Simulation summary

PET-OMat-S+D3(BJ) (machine-learned potential) predicts that In at the Ti position (site 2 of 2) in monoclinic Sr2Ti3O8 [C2/m] (1 in 6) has a substitution energy of 6.43 eV.